Compound; Space group; Functional; Mean distance from the Nb site to its 12 nearest neighbours [Å]
NiAu3Nb; C2/c; r2SCAN meta-GGA; 2.829
Ir4Co4RhNb3; P2/m; r2SCAN meta-GGA; 2.674